Calculations on monoclinic In6AlGaN8 [Cm] with PBEsol (remark: doubtful: it includes the strain energy of another functional's geometry) yield an excess enthalpy over a mechanical mixture of Pm In3GaN4 and Pm In3AlN4 of 0.237 meV atom⁻¹.